{"compound": "niobium tetrafluoride", "space_group": "No. 139", "system": "at T = 300 K", "method": "r²SCAN+rVV10", "cubic anharmonicity of the forces at classical thermal amplitudes as a percentage of the harmonic term": 21, "four-phonon share of heat-carrying phonon scattering in per cent": 31, "Wigner coherence term as a percentage of total κ_L": 12}
{"compound": "eta-carbide-type Ti₄Cu₂O", "system": "XPS O 1s signal, reference: IrO2, in space group 136", "method": "r2SCAN", "binding energy with respect to E_F [eV]": 531.97, "core-electron binding energy shift (ΔCEBE) [eV]": 1.97, "initial-state core-level shift [eV]": 1.39, "screening correction to the initial-state core-level shift [eV]": 0.58}
{"compound": "MgAgAs-type LuNiSb", "method": "r2SCAN", "vibrational free energy at 50 K [meV/atom]": 26, "vibrational free energy at 100 K [meV/atom]": 22, "vibrational free energy at 200 K [meV/atom]": 1, "vibrational free energy at 298 K [meV/atom]": -31, "vibrational free energy at 600 K [meV/atom]": -173, "vibrational free energy at 1000 K [meV/atom]": -421}
{"compound": "1T-hafnium diselenide", "space_group": "No. 164", "system": "at T = 300 K", "method": "r²SCAN+rVV10", "median mean free path of heat-carrying phonons [nm]": 70, "median speed of heat-carrying phonons [km/s]": 2.5, "median lifetime of the phonons responsible for heat conduction [ps]": 23}
{"compound": "Sc₃MoO₇", "space_group": "No. 20", "method": "r²SCAN+U", "minimum molybdenum–oxygen bond distance d_min [angstrom]": 1.88, "minimum scandium–oxygen bond distance d_min [angstrom]": 2.07}
{"compound": "BaAg₂TiF₈", "space_group": "No. 10", "system": "mobile holes (h⁺)", "method": "HSE06 + SOC", "remark": "The holes are so heavy that they may hop rather than move in bands, which the calculation assumes", "thermoelectric power (TEP) at 300 K with doping of 1e+18 per cubic centimetre [μV/K]": 774, "thermoelectric power (TEP) at 300 K with doping of 1e+19 per cubic centimetre [μV/K]": 576, "thermoelectric power (TEP) at 300 K with doping of 1e+20 per cubic centimetre [μV/K]": 377, "thermoelectric power (TEP) at 300 K with doping of 1e+21 per cubic centimetre [μV/K]": 174}
{"compound": "BiVO(PO₄)", "space_group": "No. 2", "method": "r²SCAN+U and HSE06", "position of the strongest infrared absorption band [cm-1]": 976, "I_IR of the strongest band [km/mol]": 1438, "total integrated IR intensity [km/mol]": 6377, "highest infrared-active longitudinal optical mode frequency [cm-1]": 1123}
{"compound": "Sr₂GeS₄", "space_group": "No. 11", "system": "mobile holes (h⁺)", "method": "r²SCAN + SOC", "thermoelectric power (TEP) at 900 K with doping of 1e+18 per cubic centimetre [μV/K]": 696, "thermoelectric power (TEP) at 900 K with doping of 1e+19 per cubic centimetre [μV/K]": 497, "thermoelectric power (TEP) at 900 K with doping of 1e+20 per cubic centimetre [μV/K]": 301, "thermoelectric power (TEP) at 900 K with doping of 1e+21 per cubic centimetre [μV/K]": 122}
{"compound": "Na₃La₂(BO₃)₃", "space_group": "No. 38", "method": "r2SCAN", "remark": "signs depend on the cell's orientation", "r33^ion [pm/V]": -1.73, "r51^ion [pm/V]": 1.18, "r13^ion [pm/V]": 0.89, "r23^ion [pm/V]": 0.94, "r42^ion [pm/V]": 0.08}
{"compound": "lanthanum gallogermanate", "space_group": "No. 150", "method": "r2SCAN", "most intense Raman peak [cm-1]": 234, "percentage contribution of the strongest mode to the total integrated Raman intensity": 10, "Raman scattering efficiency of the most intense mode [×10⁻⁹ per cm per sr]": 31, "total Raman scattering efficiency [×10⁻⁹ per cm per sr]": 300, "mean ε_∞": 3.81}
{"compound": "KZn₄Sb₃O₁₂", "space_group": "No. 146", "system": "at T = 300 K", "method": "r2SCAN", "a-axis κ_ph within one 100 nm crystallite [W/(m·K)]": 2.8, "lattice contribution to the thermal conductivity along b within one grain of size 100 nm [W/(m·K)]": 2.8, "intragranular κ_lat along the c axis (grain size 100 nm) [W/(m·K)]": 3.3}
{"compound": "germanium diselenide", "space_group": "No. 72", "system": "mobile holes (h⁺)", "method": "r²SCAN + SOC", "remark": "The undoped crystal's own electrons and holes change the coefficient by 10 μV/K or more up to 10¹⁸ per cm³ at 900 K, and the second set's often at heavier doping and lower temperature too. Those values hang on the gap, and on giving electrons and holes the same relaxation time. r2SCAN usually makes a gap too narrow. HSE06 gives these bands a gap of 1.71 eV", "peak relaxation-time-normalized power factor at 300 K with S at least 100 μV K⁻¹ in absolute value [×10¹⁰ W/(m K² s)]": 14}
{"compound": "ordered Mg₀.₅Cd₀.₅Te", "space_group": "No. 156", "system": "electron transport", "method": "HSE06 + SOC", "peak τ-scaled power factor σS²/τ at 300 K [×10¹⁰ W/(m K² s)]": 1.5, "peak τ-scaled power factor σS²/τ at 600 K [×10¹⁰ W/(m K² s)]": 4.1, "peak τ-scaled power factor σS²/τ at 900 K [×10¹⁰ W/(m K² s)]": 7.4}
{"compound": "CaTiSi₂O₇", "space_group": "No. 5", "method": "r2SCAN", "remark": "signs depend on the cell's orientation", "piezoelectric stress coefficient e34 [C/m2]": -1.43, "piezoelectric stress coefficient e36 [C/m2]": -0.14}
{"compound": "lead zirconate", "space_group": "No. 14", "system": "at T = 600 K", "method": "r2SCAN", "cubic anharmonicity of the forces at classical thermal amplitudes as a percentage of the harmonic term": 22, "four-phonon share of heat-carrying phonon scattering in per cent": 14, "Wigner coherence term as a percentage of total κ_L": 38}
{"compound": "indium niobate", "space_group": "No. 13", "system": "electron transport", "method": "r²SCAN + SOC", "thermoelectric power (TEP) at 900 K with doping of 1e+18 per cubic centimetre [μV/K]": -805, "thermoelectric power (TEP) at 900 K with doping of 1e+19 per cubic centimetre [μV/K]": -607, "thermoelectric power (TEP) at 900 K with doping of 1e+20 per cubic centimetre [μV/K]": -409, "thermoelectric power (TEP) at 900 K with doping of 1e+21 per cubic centimetre [μV/K]": -215}
{"compound": "CaMgSn", "space_group": "No. 189", "method": "r2SCAN", "remark": "may be too low, without LO-TO splitting", "max. phonon frequency [cm-1]": 268}
{"compound": "magnesium fluorosulfate", "space_group": "No. 147", "system": "mobile holes (h⁺)", "method": "HSE06 + SOC", "remark": "The holes are so heavy that they may hop rather than move in bands, which the calculation assumes", "thermoelectric power (TEP) at 600 K with doping of 1e+18 per cubic centimetre [μV/K]": 909, "thermoelectric power (TEP) at 600 K with doping of 1e+19 per cubic centimetre [μV/K]": 711, "thermoelectric power (TEP) at 600 K with doping of 1e+20 per cubic centimetre [μV/K]": 512, "thermoelectric power (TEP) at 600 K with doping of 1e+21 per cubic centimetre [μV/K]": 312}
{"compound": "CrVO4-type indium phosphate", "space_group": "No. 63", "system": "at T = 600 K", "method": "r2SCAN", "lattice thermal conductivity along the a axis [W/(m·K)]": 6.6, "lattice contribution to the b-axis thermal conductivity [W/(m·K)]": 3.8, "lattice thermal conductivity along the c axis [W/(m·K)]": 4.6}
{"compound": "SrBiO(AsO4)", "space_group": "P-1", "method": "r2SCAN", "formation energy [eV per atom]": -2.02}
{"compound": "MoPO₄", "space_group": "No. 63", "method": "r²SCAN+U and HSE06", "position of the strongest infrared absorption band [cm-1]": 878, "I_IR of the strongest band [km/mol]": 1519, "total integrated IR intensity [km/mol]": 5249, "highest infrared-active longitudinal optical mode frequency [cm-1]": 1196}
{"compound": "rhombohedral neodymium oxyfluoride", "system": "mobile holes (h⁺)", "method": "r²SCAN + SOC", "thermoelectric power (TEP) at 600 K with doping of 1e+18 per cubic centimetre [μV/K]": 770, "thermoelectric power (TEP) at 600 K with doping of 1e+19 per cubic centimetre [μV/K]": 572, "thermoelectric power (TEP) at 600 K with doping of 1e+20 per cubic centimetre [μV/K]": 373, "thermoelectric power (TEP) at 600 K with doping of 1e+21 per cubic centimetre [μV/K]": 175}
{"compound": "MgGa₂SnAs₄", "space_group": "No. 121", "method": "r²SCAN+rVV10 and r²SCAN", "remark": "signs depend on the cell's orientation", "piezoelectric charge coefficient d14 [pC/N]": -0.7, "piezoelectric charge coefficient d36 [pC/N]": -2.6}
{"compound": "Cs₃BAs₂", "space_group": "No. 15", "system": "electron transport", "method": "HSE06 + SOC", "thermoelectric power (TEP) at 900 K with doping of 1e+18 per cubic centimetre [μV/K]": -665, "thermoelectric power (TEP) at 900 K with doping of 1e+19 per cubic centimetre [μV/K]": -467, "thermoelectric power (TEP) at 900 K with doping of 1e+20 per cubic centimetre [μV/K]": -273, "thermoelectric power (TEP) at 900 K with doping of 1e+21 per cubic centimetre [μV/K]": -94}